We ran r²SCAN on a sheet of Sn3SSe5 [R3] (2 layers) (remark: doubtful) and found that its CBM depth below vacuum is 5.2 eV. We ran rev-vdW-DF2 on a two-dimensional (2D) nanosheet of rhombohedral ordered GaTe0.5S0.5 [#160] (1L) and found that its direction-averaged hole mass mh (harmonic mean) is 0.175 m_0.